{"compound": "Sc₄ZnS₂", "space_group": "P2₁/m", "system": "S-site N (N_S), 1 in every 8 substituted", "method": "PET-MAD-S 1.6 (machine-learned potential)", "substitutional energy [eV]": 0.37}
{"compound": "NbPdCu₄", "space_group": "F4̄3m", "system": "Nb-site Mo (Mo_Nb), 1 in every 4 substituted", "method": "optB88-vdW", "remark": "doubtful: it includes the strain energy of another functional's geometry", "substitutional energy [eV]": 1.38}
{"compound": "Sc₆RuP₂", "space_group": "P31m", "system": "Sc-site Hf (Hf_Sc) (11-fold site), 1 in every 18 substituted", "method": "optB86b-vdW", "remark": "doubtful: it includes the strain energy of another functional's geometry", "substitutional energy [eV]": 0.33}
{"compound": "ordered YTe₀.₅Se₀.₅", "space_group": "P6₃/mmc", "system": "Se-site S (S_Se), 1 in every 8 substituted", "method": "PBEsol", "substitutional energy [eV]": -0.60}
{"compound": "Ca2Pt6Si3", "space_group": "P31m", "system": "Sn substituting for Si, 1 in 9", "method": "r2SCAN", "substitutional energy [eV]": 1.14}
{"compound": "Ni6GeTe2", "space_group": "I4mm", "system": "Se substituting for Te (8-fold site), 1 in 8", "method": "HSE06", "substitutional energy [eV]": 0.01}
{"compound": "Nb₈C₃N₅", "space_group": "Amm2", "system": "C-site Cl (Cl_C) (site 2 of 3), 1 in every 6 substituted", "method": "r2SCAN+D3(BJ)-ATM", "substitutional energy [eV]": 0.62}
{"compound": "BaGa₃Al₄", "space_group": "P4/mmm", "system": "Ga-site Si (Si_Ga) (8-fold site), 1 in every 24 substituted", "method": "PBEsol", "substitutional energy [eV]": 0.18}